Al3GaO6 (#33) | r2SCAN meta-GGA | lattice thermal conductivity along the most conductive direction at room temperature (BTE, r2SCAN) 7.61 W/mK
Se8S (#5), temperature: 300 | r2SCAN+rVV10 | lattice thermal conductivity along the most conductive direction at room temperature (BTE, r2SCAN) 3.42 W/mK | direction-averaged phonon thermal conductivity of the isotopically pure crystal at room temperature from the Boltzmann transport equation with r2SCAN 1.60 W/mK | Γ_4ph/Γ_total of heat-carrying phonons at room temperature (r2SCAN, BTE) 15.0 % | thermal-conductivity-weighted median phonon mean free path at room temperature from r2SCAN BTE calculations 8.4 nm | κ_ph,a (300 K, r2SCAN BTE) 0.68 W/mK | lattice thermal conductivity along the b axis at room temperature (BTE, r2SCAN) 0.63 W/mK
InCsSb4 (#5), temperature: 300 | r2SCAN+rVV10 | lattice thermal conductivity along the most conductive direction at room temperature (BTE, r2SCAN) 1.29 W/mK | direction-averaged phonon thermal conductivity of the isotopically pure crystal at room temperature from the Boltzmann transport equation with r2SCAN 0.84 W/mK | Γ_4ph/Γ_total of heat-carrying phonons at room temperature (r2SCAN, BTE) 12.0 % | thermal-conductivity-weighted median phonon mean free path at room temperature from r2SCAN BTE calculations 17.0 nm | κ_ph,a (300 K, r2SCAN BTE) 1.29 W/mK | lattice thermal conductivity along the b axis at room temperature (BTE, r2SCAN) 0.82 W/mK
Be4Sb2SiTe3 (I-4m2), temperature: 300 | r2SCAN meta-GGA | lattice thermal conductivity along the most conductive direction at room temperature (BTE, r2SCAN) 60.72 W/mK | direction-averaged phonon thermal conductivity of the isotopically pure crystal at room temperature from the Boltzmann transport equation with r2SCAN 74.20 W/mK | Γ_4ph/Γ_total of heat-carrying phonons at room temperature (r2SCAN, BTE) 11.1 % | thermal-conductivity-weighted median phonon mean free path at room temperature from r2SCAN BTE calculations 150.6 nm | κ_ph,a (300 K, r2SCAN BTE) 60.72 W/mK | lattice thermal conductivity along the b axis at room temperature (BTE, r2SCAN) 60.72 W/mK
AlMg30CuO32 (#123) | r2SCAN meta-GGA | lattice thermal conductivity along the most conductive direction at room temperature (BTE, r2SCAN) 20.41 W/mK | increase in κ_L from natural abundance to isotopically pure at room temperature in r2SCAN 3.4 %
As2TeO8 (C2/m), temperature: 300 | r2SCAN+rVV10 | lattice thermal conductivity along the most conductive direction at room temperature (BTE, r2SCAN) 23.34 W/mK | direction-averaged phonon thermal conductivity of the isotopically pure crystal at room temperature from the Boltzmann transport equation with r2SCAN 15.93 W/mK | Γ_4ph/Γ_total of heat-carrying phonons at room temperature (r2SCAN, BTE) 4.0 % | thermal-conductivity-weighted median phonon mean free path at room temperature from r2SCAN BTE calculations 63.0 nm | κ_ph,a (300 K, r2SCAN BTE) 23.34 W/mK | lattice thermal conductivity along the b axis at room temperature (BTE, r2SCAN) 21.43 W/mK
NaBaBr3 (Pnma), temperature: 300 | r2SCAN meta-GGA | lattice thermal conductivity along the most conductive direction at room temperature (BTE, r2SCAN) 0.49 W/mK | direction-averaged phonon thermal conductivity of the isotopically pure crystal at room temperature from the Boltzmann transport equation with r2SCAN 0.42 W/mK | Γ_4ph/Γ_total of heat-carrying phonons at room temperature (r2SCAN, BTE) 24.0 % | thermal-conductivity-weighted median phonon mean free path at room temperature from r2SCAN BTE calculations 3.8 nm | κ_ph,a (300 K, r2SCAN BTE) 0.49 W/mK | lattice thermal conductivity along the b axis at room temperature (BTE, r2SCAN) 0.40 W/mK
Ir2TiZrSb2 (#115), temperature: 300 | r2SCAN meta-GGA | lattice thermal conductivity along the most conductive direction at room temperature (BTE, r2SCAN) 16.47 W/mK | direction-averaged phonon thermal conductivity of the isotopically pure crystal at room temperature from the Boltzmann transport equation with r2SCAN 16.02 W/mK | Γ_4ph/Γ_total of heat-carrying phonons at room temperature (r2SCAN, BTE) 4.0 % | thermal-conductivity-weighted median phonon mean free path at room temperature from r2SCAN BTE calculations 68.3 nm | κ_ph,a (300 K, r2SCAN BTE) 16.47 W/mK | lattice thermal conductivity along the b axis at room temperature (BTE, r2SCAN) 16.47 W/mK